Relaxed structures from a DFT study of an interstitial O2 molecule in amorphous In-Zn oxide (In:Zn = 1:5)

They can include metastable forms and reference structures, such as a clean host or a free molecule. Learned potentials proposed many of the starting structures, and made any amorphous part.

A periodic cell (In12O80Zn60, net moment 2 μB), relaxed in r2SCAN:
152
Lattice="12.2385 0 0 0 12.2385 0 0 0 12.2385" pbc="T T T"
Zn 7.618 3.365 0.001
Zn 6.161 6.463 0.037
O 9.345 10.073 0.044
O 11.338 3.077 0.104
O 2.091 1.682 0.221
Zn 10.222 4.833 0.303
Zn 0.8 6.644 0.393
O 12.008 8.695 0.367
Zn 6.348 0.213 0.633
Zn 1.157 0.046 0.684
Zn 4.141 2.037 0.685
Zn 0.917 3.17 0.657
O 1.894 4.904 0.665
In 10.114 1.539 0.899
O 6.464 2.111 0.85
O 11.438 12.077 1.081
O 4.501 0.202 1.442
O 8.968 3.715 1.383
O 11.424 5.959 1.522
Zn 3.72 10.639 1.544
Zn 1.039 9.319 1.725
O 6.841 10.741 1.693
Zn 10.894 7.878 1.842
O 1.906 7.537 1.894
Zn 8.727 10.141 1.876
O 6.026 6.252 2.047
In 4.012 7.204 1.952
O 8.967 8.127 1.986
O 1.902 11.007 2.164
O 4.256 3.11 2.386
Zn 2.667 4.221 2.428
Zn 7.386 2.107 2.541
Zn 5.585 4.451 2.646
O 9.094 1.216 2.745
O 0.961 3.287 2.672
O 4.382 9.086 2.773
Zn 11.828 4.642 2.912
Zn 7.562 7.165 2.899
Zn 11.192 11.27 2.865
Zn 8.871 4.523 3.038
O 11.721 9.347 2.986
Zn 4.441 1.14 3.18
O 3.509 5.725 3.502
Zn 1.636 6.691 3.636
In 6.055 10.363 3.597
O 9.346 10.703 3.646
O 6.344 0.896 3.797
O 7.047 3.771 3.77
Zn 0.971 1.804 3.888
O 11.681 0.599 4.008
O 10.414 3.912 4.096
O 2.808 1.032 4.179
Zn 10.287 2.033 4.154
O 8.668 6.092 4.161
O 7.06 8.583 4.156
Zn 2.173 11.46 4.153
Zn 8.274 0.024 4.356
O 0.233 5.713 4.496
O 4.298 10.95 4.644
Zn 0.172 8.993 4.73
Zn 3.572 9.133 4.668
O 1.936 8.14 4.925
Zn 6.245 2.301 5.084
Zn 10.547 5.978 5.055
In 9.09 9.13 5.054
Zn 4.355 5.094 5.273
O 0.744 10.773 5.328
O 10.85 7.953 5.468
O 7.095 11.077 5.471
O 9.495 0.958 5.637
O 4.653 3.208 5.644
O 1.124 2.544 5.675
In 7.748 4.834 5.664
Zn 3.023 2.255 5.771
Zn 0.927 4.466 5.8
Zn 6.244 7.851 5.808
In 11.218 11.968 5.962
O 6.009 5.921 6.149
Zn 5.271 11.644 6.215
O 4.326 8.213 6.288
O 2.748 5.147 6.397
O 7.463 2.929 6.527
Zn 2.518 7.091 6.486
O 9.492 5.449 6.709
O 7.905 8.432 6.713
O 9.92 10.434 6.705
Zn 11.768 7.953 7.196
O 5.207 0.988 7.331
Zn 8.744 1.558 7.305
Zn 1.274 10.816 7.265
O 3.15 10.985 7.257
O 0.049 4.122 7.497
In 7.872 10.549 7.473
O 0.152 0.242 7.628
Zn 0.582 2.193 7.68
Zn 5.873 2.805 7.689
Zn 8.958 7.102 7.7
O 1.114 7.05 7.819
Zn 10.359 4.235 7.93
Zn 3.375 0.479 7.987
O 2.637 2.237 8.007
Zn 3.264 4.118 8.02
O 5.829 10.695 8.039
In 4.254 9.357 8.075
O 0.205 9.57 8.212
Zn 5.856 6.173 8.253
O 5.127 4.394 8.545
O 3.56 6.451 8.532
O 8.063 0.149 8.601
O 9.902 2.471 8.561
O 10.48 7.753 8.673
Zn 10.493 9.777 8.695
O 7.648 6.447 8.975
In 0.71 5.385 9.072
O 5.383 7.952 9.235
In 5.918 0.204 9.343
O 8.447 9.668 9.345
Zn 1.154 8.436 9.479
O 6.547 2.212 9.582
Zn 12.215 0.038 9.699
O 11.026 4.956 9.724
O 3.133 6.622 9.686
O 2.905 9.245 9.699
O 0.383 1.943 9.809
O 2.296 4.29 9.809
Zn 7.217 8.276 9.759
Zn 8.48 2.071 9.918
O 3.748 0.325 9.962
O 10.769 11.098 10.11
In 2.442 2.122 10.346
Zn 11.023 3.041 10.334
Zn 5.577 3.696 10.353
Zn 8.341 5.359 10.35
Zn 10.88 6.88 10.365
O 0.614 6.939 10.641
In 8.728 11.338 10.665
Zn 2.935 10.937 10.78
O 9.036 3.688 10.914
Zn 4.135 8.207 10.891
O 1.091 11.341 11.179
O 6.596 11.499 11.151
O 4.057 3.176 11.373
O 6.655 4.887 11.412
O 8.951 0.985 11.528
Zn 3.203 4.978 11.495
O 9.468 6.491 11.597
O 6.897 8.188 11.754
Zn 11.416 10.409 11.884
O 4.151 9.838 12.046
O 4.156 6.671 12.118
Zn 8.835 8.177 12.228
Zn 6.108 9.89 12.217

A periodic cell (In12O80Zn60, net moment 2 μB), relaxed in HSE06:
152
Lattice="12.2385 0 0 0 12.2385 0 0 0 12.2385" pbc="T T T"
Zn 7.623 3.374 0.003
Zn 6.146 6.454 0.037
O 9.316 10.078 0.044
O 11.331 3.064 0.111
O 2.079 1.684 0.202
Zn 10.222 4.835 0.309
Zn 0.8 6.636 0.396
O 11.992 8.701 0.357
Zn 6.332 0.218 0.634
Zn 1.157 0.034 0.662
Zn 4.113 2.03 0.681
Zn 0.907 3.163 0.672
O 1.889 4.893 0.682
In 10.115 1.526 0.875
O 6.486 2.109 0.856
O 11.437 12.078 1.077
O 4.497 0.209 1.449
O 8.96 3.739 1.379
O 11.429 5.955 1.529
Zn 3.729 10.636 1.557
Zn 1.028 9.31 1.717
O 6.824 10.739 1.716
Zn 10.886 7.878 1.827
In 4.005 7.192 1.947
O 1.91 7.536 1.886
Zn 8.708 10.125 1.884
O 6.021 6.251 2.044
O 8.956 8.119 1.971
O 1.904 10.996 2.152
O 4.263 3.11 2.374
Zn 2.672 4.213 2.439
Zn 7.403 2.102 2.542
Zn 5.603 4.44 2.627
O 9.118 1.22 2.714
O 0.966 3.283 2.681
O 4.388 9.059 2.775
Zn 11.834 4.639 2.926
Zn 7.564 7.162 2.909
Zn 11.189 11.28 2.866
O 11.713 9.351 2.974
Zn 8.886 4.504 3.051
Zn 4.455 1.143 3.182
O 3.504 5.73 3.5
Zn 1.636 6.698 3.631
In 6.052 10.33 3.606
O 9.339 10.697 3.651
O 6.364 0.913 3.815
O 7.055 3.777 3.769
Zn 0.978 1.81 3.906
O 11.689 0.597 4.021
Zn 10.284 2.018 4.144
O 10.422 3.9 4.099
Zn 2.161 11.461 4.134
O 2.816 1.024 4.182
O 8.672 6.084 4.161
O 7.071 8.579 4.166
Zn 8.263 0.016 4.362
O 0.232 5.721 4.503
O 4.305 10.934 4.632
Zn 0.156 9.008 4.719
Zn 3.585 9.113 4.672
O 1.924 8.154 4.91
Zn 6.248 2.334 5.083
Zn 10.544 6 5.057
In 9.085 9.154 5.077
Zn 4.354 5.102 5.29
O 0.732 10.781 5.322
O 10.841 7.977 5.482
O 7.088 11.057 5.472
O 9.492 0.951 5.63
O 4.645 3.215 5.633
O 1.139 2.556 5.681
In 7.762 4.841 5.659
Zn 3.03 2.238 5.77
Zn 0.934 4.473 5.812
Zn 6.249 7.856 5.82
In 11.213 11.974 5.963
O 6.033 5.922 6.141
Zn 5.269 11.634 6.213
O 4.324 8.213 6.299
O 2.754 5.163 6.414
O 7.464 2.952 6.526
Zn 2.474 7.095 6.458
O 9.491 5.455 6.706
O 7.909 8.447 6.72
O 9.907 10.455 6.706
Zn 11.767 7.957 7.217
Zn 1.27 10.819 7.249
O 5.21 0.984 7.324
Zn 8.743 1.563 7.294
O 3.149 10.975 7.265
O 0.055 4.123 7.505
In 7.861 10.556 7.481
O 0.14 0.24 7.618
Zn 0.591 2.191 7.682
Zn 5.883 2.801 7.695
Zn 8.967 7.109 7.701
O 1.111 7.04 7.831
Zn 10.367 4.236 7.926
Zn 3.398 0.462 8.008
O 2.639 2.215 8.011
Zn 3.262 4.088 8.012
In 4.257 9.357 8.079
O 5.822 10.696 8.05
Zn 5.908 6.141 8.236
O 0.209 9.574 8.213
O 5.117 4.397 8.538
O 8.052 0.15 8.586
O 9.892 2.477 8.55
O 3.54 6.493 8.553
O 10.475 7.772 8.682
Zn 10.49 9.793 8.69
O 7.669 6.45 8.98
In 0.705 5.378 9.077
O 5.373 7.937 9.218
In 5.927 0.206 9.343
O 8.429 9.681 9.343
Zn 1.151 8.451 9.49
O 6.546 2.203 9.578
Zn 12.213 0.033 9.698
O 11.03 4.959 9.72
O 3.132 6.617 9.671
Zn 7.205 8.275 9.743
O 2.921 9.227 9.701
O 0.387 1.94 9.81
O 2.296 4.301 9.804
Zn 8.481 2.071 9.912
O 3.761 0.329 9.97
O 10.758 11.099 10.114
In 2.437 2.125 10.337
Zn 11.02 3.044 10.334
Zn 5.573 3.689 10.344
Zn 8.347 5.368 10.375
Zn 10.891 6.884 10.363
O 0.622 6.934 10.639
In 8.723 11.335 10.663
Zn 2.944 10.931 10.77
O 9.038 3.682 10.909
Zn 4.181 8.237 10.914
O 1.099 11.337 11.162
O 6.603 11.513 11.152
O 4.053 3.16 11.359
O 6.65 4.884 11.404
O 8.976 0.977 11.505
Zn 3.197 4.944 11.527
O 9.48 6.502 11.597
O 6.875 8.187 11.74
Zn 11.389 10.416 11.892
O 4.147 6.672 12.119
O 4.166 9.864 12.053
Zn 8.808 8.177 12.223
Zn 6.124 9.904 12.223

A periodic cell (In12O80Zn60, charge -1, net moment 1 μB), relaxed in r2SCAN:
152
Lattice="12.2385 0 0 0 12.2385 0 0 0 12.2385" pbc="T T T"
Zn 7.611 3.37 0.008
Zn 6.145 6.48 0.036
Zn 8.866 8.175 0.005
O 11.339 3.078 0.095
O 9.364 10.076 0.051
O 2.093 1.687 0.221
Zn 10.217 4.835 0.286
Zn 0.805 6.644 0.399
O 12.021 8.706 0.391
Zn 6.341 0.196 0.635
Zn 0.923 3.186 0.633
O 1.907 4.909 0.635
Zn 1.161 0.059 0.701
Zn 4.147 2.043 0.681
O 6.474 2.094 0.847
In 10.115 1.549 0.911
O 11.441 12.091 1.096
O 4.497 0.208 1.445
O 8.977 3.709 1.38
O 11.419 5.956 1.517
Zn 3.716 10.642 1.541
Zn 1.054 9.32 1.747
O 6.83 10.729 1.686
O 1.895 7.531 1.929
Zn 10.917 7.879 1.864
Zn 8.715 10.138 1.872
In 4.005 7.212 1.952
O 8.992 8.127 2.003
O 6.028 6.257 2.055
O 1.903 11.015 2.177
O 4.261 3.114 2.379
Zn 2.673 4.23 2.394
Zn 7.375 2.1 2.546
O 0.964 3.294 2.653
Zn 5.578 4.462 2.665
O 9.093 1.225 2.756
O 4.375 9.089 2.782
Zn 11.831 4.647 2.908
Zn 7.572 7.16 2.893
Zn 11.201 11.263 2.869
Zn 8.869 4.503 3.043
O 11.739 9.346 3.014
Zn 4.435 1.148 3.185
O 3.51 5.72 3.491
In 6.052 10.363 3.597
O 9.352 10.712 3.634
Zn 1.66 6.684 3.686
O 6.342 0.89 3.797
O 7.047 3.761 3.769
Zn 0.972 1.81 3.87
O 11.688 0.593 4.011
O 10.42 3.906 4.094
O 7.087 8.592 4.138
O 2.8 1.046 4.177
Zn 10.298 2.027 4.166
O 8.661 6.075 4.162
Zn 2.19 11.465 4.172
Zn 8.282 0.025 4.359
O 0.22 5.712 4.496
O 4.293 10.975 4.627
Zn 3.579 9.136 4.685
Zn 0.199 8.977 4.755
O 1.959 8.12 4.989
In 9.096 9.139 5.04
Zn 6.237 2.284 5.098
Zn 10.533 5.974 5.056
Zn 4.35 5.097 5.277
O 0.759 10.768 5.339
O 10.837 7.951 5.443
O 7.102 11.078 5.464
O 9.509 0.954 5.646
O 4.642 3.202 5.596
O 1.091 2.533 5.664
In 7.726 4.832 5.673
Zn 2.999 2.28 5.778
Zn 0.895 4.459 5.809
Zn 6.27 7.854 5.798
In 11.237 11.963 5.968
O 5.997 5.923 6.127
Zn 5.266 11.635 6.215
O 4.415 8.292 6.252
O 2.725 5.101 6.37
O 7.466 2.917 6.528
Zn 2.513 7.056 6.572
O 9.477 5.444 6.717
O 7.922 8.438 6.704
O 9.926 10.434 6.699
Zn 11.696 7.943 7.192
O 3.157 10.985 7.248
O 5.218 0.993 7.324
Zn 8.753 1.551 7.312
Zn 1.283 10.785 7.286
O 0.044 4.098 7.513
In 7.878 10.544 7.473
O 0.163 0.226 7.641
Zn 0.589 2.183 7.682
Zn 5.889 2.797 7.709
Zn 8.909 7.085 7.718
O 0.998 6.994 7.783
Zn 10.364 4.241 7.939
Zn 3.379 0.479 7.976
O 2.641 2.234 7.979
Zn 3.278 4.143 8.017
O 5.835 10.711 8.021
In 4.267 9.348 8.081
O 0.198 9.537 8.207
Zn 5.734 6.212 8.298
O 3.662 6.654 8.297
O 5.132 4.36 8.549
O 8.075 0.145 8.6
O 9.9 2.473 8.572
O 10.427 7.75 8.686
Zn 10.501 9.771 8.711
O 7.575 6.45 8.977
In 0.734 5.378 9.087
In 5.922 0.195 9.341
O 5.403 8.078 9.341
Zn 1.195 8.351 9.427
O 8.457 9.678 9.351
O 3.125 6.638 9.521
O 6.555 2.192 9.611
Zn 12.225 0.035 9.709
O 11.038 4.944 9.729
O 2.873 9.282 9.675
O 0.393 1.935 9.815
O 2.304 4.266 9.797
Zn 7.237 8.289 9.8
Zn 8.483 2.075 9.93
O 3.747 0.323 9.957
O 10.775 11.099 10.118
In 2.456 2.124 10.341
Zn 11.03 3.035 10.328
Zn 8.3 5.371 10.348
Zn 5.574 3.694 10.354
Zn 10.879 6.866 10.356
O 0.593 6.927 10.659
In 8.734 11.339 10.674
Zn 4.052 8.164 10.847
Zn 2.923 10.932 10.779
O 9.02 3.705 10.913
O 1.085 11.352 11.201
O 6.596 11.486 11.152
O 4.055 3.184 11.377
O 6.636 4.888 11.434
Zn 3.21 5.022 11.431
O 8.968 0.986 11.532
O 9.457 6.486 11.587
O 6.935 8.188 11.805
Zn 11.437 10.411 11.887
O 4.145 6.683 12.13
O 4.119 9.823 12.051
Zn 6.07 9.867 12.191

A periodic cell (In12O80Zn60, charge -1, net moment 1 μB), relaxed in HSE06:
152
Lattice="12.2385 0 0 0 12.2385 0 0 0 12.2385" pbc="T T T"
Zn 7.616 3.38 0.009
Zn 6.131 6.474 0.038
Zn 8.846 8.174 0.005
O 11.33 3.064 0.1
O 9.341 10.081 0.054
O 2.083 1.689 0.207
Zn 10.213 4.835 0.288
Zn 0.803 6.636 0.405
O 12.008 8.71 0.387
Zn 6.327 0.196 0.638
Zn 0.913 3.18 0.645
O 1.903 4.9 0.645
Zn 1.162 0.048 0.683
Zn 4.125 2.041 0.677
O 6.494 2.089 0.847
In 10.117 1.535 0.888
O 11.441 12.091 1.094
O 4.492 0.213 1.449
O 8.968 3.731 1.378
O 11.421 5.952 1.522
Zn 3.726 10.638 1.551
Zn 1.045 9.31 1.743
O 6.811 10.723 1.707
O 1.899 7.528 1.929
Zn 10.913 7.879 1.856
Zn 8.695 10.121 1.881
In 3.998 7.201 1.95
O 8.985 8.118 1.991
O 6.021 6.26 2.053
O 1.908 11.005 2.167
O 4.268 3.114 2.367
Zn 2.678 4.222 2.399
Zn 7.39 2.097 2.543
O 9.114 1.228 2.725
O 0.968 3.292 2.66
Zn 5.591 4.457 2.651
O 4.38 9.063 2.787
Zn 11.835 4.644 2.921
Zn 7.574 7.158 2.904
Zn 11.199 11.27 2.871
O 11.736 9.348 3.008
Zn 8.88 4.483 3.059
Zn 4.449 1.152 3.185
O 3.511 5.72 3.487
In 6.047 10.332 3.607
O 9.346 10.707 3.638
Zn 1.667 6.686 3.692
O 6.362 0.905 3.81
O 7.052 3.768 3.768
Zn 0.98 1.815 3.885
O 11.695 0.59 4.022
O 10.427 3.892 4.096
O 7.102 8.592 4.147
O 2.809 1.043 4.181
Zn 10.295 2.013 4.155
O 8.661 6.067 4.165
Zn 2.187 11.468 4.155
Zn 8.272 0.019 4.363
O 0.214 5.718 4.501
O 4.297 10.962 4.614
Zn 0.193 8.987 4.748
Zn 3.592 9.116 4.694
O 1.954 8.122 4.994
Zn 6.245 2.316 5.092
Zn 10.527 5.995 5.057
In 9.095 9.164 5.062
Zn 4.35 5.099 5.293
O 0.752 10.774 5.332
O 10.829 7.974 5.453
O 7.094 11.06 5.464
O 9.507 0.946 5.638
O 4.639 3.205 5.589
O 1.097 2.54 5.67
In 7.734 4.843 5.675
Zn 3.003 2.271 5.782
Zn 0.894 4.461 5.818
Zn 6.282 7.86 5.81
In 11.235 11.968 5.968
O 6.013 5.926 6.122
Zn 5.264 11.627 6.214
O 4.432 8.309 6.265
O 2.724 5.102 6.374
O 7.469 2.94 6.525
Zn 2.48 7.048 6.571
O 9.475 5.451 6.717
O 7.93 8.456 6.711
O 9.917 10.457 6.699
Zn 11.688 7.946 7.21
O 5.222 0.99 7.321
Zn 8.754 1.559 7.301
Zn 1.28 10.789 7.271
O 3.158 10.982 7.258
O 0.052 4.1 7.524
In 7.87 10.554 7.48
O 0.153 0.224 7.631
Zn 0.598 2.181 7.686
Zn 5.896 2.794 7.708
Zn 8.909 7.09 7.723
O 0.982 6.983 7.793
Zn 10.374 4.245 7.937
Zn 3.402 0.47 7.999
O 2.645 2.221 7.98
Zn 3.271 4.127 8.021
O 5.833 10.719 8.032
In 4.272 9.358 8.085
O 0.2 9.539 8.203
Zn 5.742 6.205 8.296
O 3.663 6.667 8.278
O 5.125 4.359 8.545
O 8.067 0.149 8.588
O 9.894 2.479 8.561
O 10.418 7.767 8.695
Zn 10.498 9.786 8.706
O 7.578 6.452 8.978
In 0.734 5.375 9.095
In 5.933 0.198 9.34
O 5.398 8.081 9.332
O 8.442 9.695 9.348
Zn 1.197 8.353 9.425
O 3.128 6.628 9.464
O 6.554 2.187 9.603
Zn 12.223 0.029 9.708
O 11.045 4.947 9.728
O 2.884 9.271 9.671
O 0.398 1.929 9.816
O 2.294 4.265 9.8
Zn 7.23 8.291 9.79
Zn 8.486 2.075 9.923
O 3.758 0.33 9.967
O 10.767 11.098 10.122
In 2.451 2.125 10.338
Zn 11.029 3.038 10.326
Zn 5.571 3.685 10.347
Zn 8.297 5.381 10.368
Zn 10.888 6.867 10.352
O 0.602 6.923 10.66
In 8.732 11.334 10.676
Zn 2.929 10.926 10.771
O 9.018 3.703 10.904
Zn 4.078 8.178 10.855
O 1.091 11.349 11.189
O 6.603 11.497 11.152
O 4.05 3.174 11.365
O 6.628 4.886 11.429
Zn 3.199 5.003 11.447
O 8.992 0.978 11.509
O 9.466 6.495 11.583
O 6.921 8.185 11.794
Zn 11.418 10.417 11.895
O 4.135 6.683 12.134
O 4.128 9.837 12.056
Zn 6.079 9.875 12.193
